SnF4(001), reaction Sn* + 4 F* + 2 Hdmae(g) → Sn vacancy + SnF2(dmae)2(g) + 2 HF(g) (dmae = 2-dimethylaminoethoxide) at a top Sn atom (originally bonded to 6 F), 1.65 nm² cell; RPBE//r2SCAN+rVV10 (remark: r2SCAN+rVV10 missed its lab check on which materials etch); overall reaction energy per atom removed 1.27 eV
ZrF$_{4}$ (amorphous), reaction Zr* + 4 F* + 2 CO(g) → Zr vacancy + ZrF4(CO)2(g) at a top Zr atom (originally bonded to 6 F), cell area 1.39 nm²; HSE06-D3(BJ)//r2SCAN+rVV10 (remark: not checked against measurements; one site of one small amorphous model); overall reaction energy per atom removed 2.21 eV
fluorinated rutile SnO$_{2}$(110) (9.3 F/nm²), reaction Sn* + 4 F* + 2 PEt3(g) → Sn vacancy + SnF4(PEt3)2(g) at a top Sn atom (originally bonded to 5 O and 1 F), cell area 1.29 nm²; HSE06-D3(BJ)//r2SCAN+rVV10 (remark: not checked against measurements; sensitive to the slab's thickness); overall reaction energy per atom removed 2.85 eV
five-coordinate site of α-AlF$_{3}$(01$\bar{1}$2), reaction Al* + 3 F* + 3 Hdmae(g) → Al vacancy + Al(dmae)3(g) + 3 HF(g) (dmae = 2-dimethylaminoethoxide) at a top Al atom (originally bonded to 5 F), cell area 1.92 nm²; r2SCAN+rVV10 (remark: this method missed its lab check on which materials etch); overall reaction energy per atom removed 5.46 eV
surface-fluorinated monoclinic ZrO$_{2}$($\bar{1}$11) (F coverage: 18.0 atoms/nm²), reaction Zr* + 4 F* + 3 Hhfac(g) → Zr vacancy + ZrF(hfac)3(g) + 3 HF(g) at a top Zr atom (originally bonded to 6 F; already out on the surface, 6.4 Å from its lattice site), on a reconstructed surface, cell area 1.33 nm²; r2SCAN+rVV10 (remark: this method missed its lab check on which materials etch; the surface has many rebuilt forms, and lower ones may exist; the surface is metastable, as it has a lower form); overall reaction energy per atom removed 2.02 eV
InF$_{3}$(s) (space group R-3c), etch reaction InF3(s) + 3 H2O(g) → In(OH)3(g) + 3 HF(g); ωB97M-V//r2SCAN+rVV10 (remark: only r2SCAN+rVV10 has a lab check's verdict); overall reaction energy per atom removed 4.36 eV
FeCl2(10-14), reaction Fe* + 2 Cl* + TMEDA(g) → Fe vacancy + FeCl2(TMEDA)(g) (TMEDA = tetramethylethylenediamine) at a top Fe atom (originally bonded to 5 Cl), 1.50 nm² cell; HSE06-D3(BJ)//r2SCAN+rVV10 (remark: not checked against measurements; includes a rearrangement of the surface; the vacancy's form may be peculiar to r2SCAN+rVV10); overall reaction energy per atom removed 1.37 eV
MnCl$_{2}$ (10$\bar{1}$4) surface, reaction Mn* + 2 Cl* + 2 CH3COOH(g) → Mn vacancy + Mn(CH3COO)2(g) + 2 HCl(g) at a top Mn atom (originally bonded to 5 Cl), cell area 1.58 nm²; r2SCAN+rVV10 (remark: this method missed its lab check on which materials etch); overall reaction energy per atom removed 3.13 eV
NiO(s) (space group Fm-3m), etch reaction NiO(s) + 2 Htfac(g) → Ni(tfac)2(g) + H2O(g) (tfac = trifluoroacetylacetonate); HSE06-D3(BJ)//r2SCAN+rVV10 (remark: only r2SCAN+rVV10 has a lab check's verdict; another spin state is close in energy); overall reaction energy per atom removed 0.57 eV
CuCl(s) (space group F-43m), etch reaction CuCl(s) + H(Me2amd)(g) → Cu(Me2amd)(g) + HCl(g) (Me2amd = N,N'-dimethylacetamidinate); RPBE//r2SCAN+rVV10 (remark: only r2SCAN+rVV10 has a lab check's verdict); overall reaction energy per atom removed 2.38 eV
sixfold-coordinated site on GaF$_{3}$(01$\bar{1}$2), reaction Ga* + 3 F* + HNMe2(g) → Ga vacancy + GaF2(NMe2)(g) + HF(g) at a top Ga atom (originally bonded to 6 F), cell area 2.01 nm²; ωB97M-V//r2SCAN+rVV10 (remark: r2SCAN+rVV10 missed its lab check on which materials etch); overall reaction energy per atom removed 4.60 eV
clean (111) surface of bixbyite Y$_{2}$O$_{3}$, reaction Y* + 3 HCl(g) + 2 THF(g) → Y vacancy holding 3 H + YCl3(THF)2(g) at a top Y atom (originally bonded to 5 O), cell area 1.94 nm²; r2SCAN+rVV10 (remark: not checked against measurements); overall reaction energy per atom removed -3.03 eV
(010) surface of YF$_{3}$ with one extra YF$_{3}$ unit, reaction Y* + 3 F* + 3 Hacac(g) → Y(acac)3(g) + 3 HF(g) at the added Y atom (originally bonded to 6 F), cell area 1.66 nm²; ωB97M-V//r2SCAN+rVV10 (remark: r2SCAN+rVV10 missed its lab check on which materials etch); overall reaction energy per atom removed 1.79 eV
CdF$_{2}$(s) (space group Fm-3m), etch reaction CdF2(s) + 2 NH3(g) → CdF2(NH3)2(g); r2SCAN+rVV10; overall reaction energy per atom removed 1.69 eV
chlorinated monoclinic HfO$_{2}$($\bar{1}$11) surface at a Cl coverage of 9.2 nm⁻², reaction Hf* + 4 Cl* + NH3(g) → Hf vacancy + HfCl3(NH2)(g) + HCl(g) at a top Hf atom (originally bonded to 4 O and 3 Cl), cell area 1.31 nm²; rev-vdW-DF2//r2SCAN+rVV10 (remark: r2SCAN+rVV10 missed its lab check on which materials etch; includes the strain of a crowded layer; may include a rearrangement of the surface); overall reaction energy per atom removed 1.66 eV
bulk CuO (space group P21/c), etch reaction CuO(s) + 2 HCl(g) + 2 PMe3(g) → CuCl2(PMe3)2(g) + H2O(g); r2SCAN+rVV10 (remark: r2SCAN+rVV10 distorts this crystal's cell); overall reaction energy per atom removed -2.43 eV
(10$\bar{1}$4) surface of NiCl$_{2}$ with one extra NiCl$_{2}$ unit, reaction Ni* + 2 Cl* + 2 CH3OH(g) → Ni(OCH3)2(g) + 2 HCl(g) at the added Ni atom (originally bonded to 4 Cl), cell area 1.44 nm²; rev-vdW-DF2//r2SCAN+rVV10 (remark: r2SCAN+rVV10 missed its lab check on which materials etch; its electronic state is in doubt); overall reaction energy per atom removed 2.14 eV
MgO(s) (space group Fm-3m), etch reaction MgO(s) + 2 HCl(g) + DME(g) → MgCl2(DME)(g) + H2O(g) (DME = 1,2-dimethoxyethane); ωB97M-V//r2SCAN+rVV10 (remark: only r2SCAN+rVV10 has a lab check's verdict); overall reaction energy per atom removed -0.41 eV
LaCl$_{3}$(s) (space group P63/m), etch reaction LaCl3(s) + 2 THF(g) → LaCl3(THF)2(g); ωB97M-V//r2SCAN+rVV10 (remark: only r2SCAN+rVV10 has a lab check's verdict); overall reaction energy per atom removed 1.26 eV
CuCl$_{2}$(s) (space group C2/m), etch reaction CuCl2(s) + 2 iPrOH(g) → Cu(OiPr)2(g) + 2 HCl(g); r2SCAN+rVV10; overall reaction energy per atom removed 3.26 eV
CrF3(01-12) at its fivefold site, reaction Cr* + 3 F* + 2 SiCl4(g) → Cr vacancy + CrFCl2(g) + 2 SiFCl3(g) at a top Cr atom (originally bonded to 5 F), 1.27 nm² cell; r2SCAN+rVV10 (remark: this method missed its lab check on which materials etch; includes a rearrangement of the surface); overall reaction energy per atom removed 4.93 eV
CoCl2(10-14) with one added CoCl2 unit, reaction Co* + 2 Cl* + 2 Hacac(g) → Co(acac)2(g) + 2 HCl(g) at the added Co atom (originally bonded to 4 Cl), 1.49 nm² cell; RPBE//r2SCAN+rVV10 (remark: r2SCAN+rVV10 missed its lab check on which materials etch; another spin state is close in energy; its electronic state is in doubt); overall reaction energy per atom removed 0.27 eV
PbF$_{2}$(s) (space group Fm-3m), etch reaction PbF2(s) + 2 Hacac(g) → Pb(acac)2(g) + 2 HF(g); RPBE//r2SCAN+rVV10 (remark: only r2SCAN+rVV10 has a lab check's verdict); overall reaction energy per atom removed 1.69 eV
LaF$_{3}$(s) (space group P-3c1), etch reaction LaF3(s) + 2 NH3(g) → LaF(NH2)2(g) + 2 HF(g); rev-vdW-DF2//r2SCAN+rVV10 (remark: only r2SCAN+rVV10 has a lab check's verdict); overall reaction energy per atom removed 7.02 eV